GeS<sub>2</sub> (I-42d) / GGA-PBEsol / theoretical minimum direct energy gap 2.564 eV
Pb4Mg2S3Se3 (C2/m) / rVV10 / theoretical minimum direct energy gap 0.585 eV